{"formula": "Nd-Cu-Ga compound NdCuGa₃", "sg": "#107", "xc": "DFT (PBEsol)", "ΔE_f [eV/atom]": -0.53}
{"formula": "manganese platinum antimonide (MnPt₅Sb)", "sg": "#123", "xc": "r2SCAN meta-GGA", "ΔE_f [eV/atom]": -0.46}
{"formula": "Zr-Rh-Pd-Ag compound ZrRhPdAg", "sg": "#47", "xc": "HSE06 hybrid DFT", "remark": "doubtful: it includes the strain energy of another functional's geometry", "ΔE_f [eV/atom]": -0.69}
{"formula": "lanthanum osmium zinc carbide (LaOs₂Zn₂C)", "sg": "#123", "xc": "r2SCAN+SOC", "ΔE_f [eV/atom]": -0.21}
{"formula": "manganese carbide (Mn₂C)", "sg": "#58", "xc": "r2SCAN-L", "remark": "doubtful: it includes the strain energy of another functional's geometry", "ΔE_f [eV/atom]": -0.15}
{"formula": "palladium gold tin antimonide (Pd₃AuSn₂Sb₆)", "sg": "#148", "xc": "DFT (PBEsol)", "ΔE_f [eV/atom]": -0.29}
{"formula": "Cu₂HfSSe₂", "sg": "#12", "xc": "DFT-LDA", "remark": "doubtful: it includes the strain energy of another functional's geometry", "ΔE_f [eV/atom]": -0.77}
{"formula": "IrPd2NiSi4", "sg": "Pm", "xc": "optB88-vdW", "remark": "doubtful: it includes the strain energy of another functional's geometry", "ΔE_f [eV/atom]": -0.46}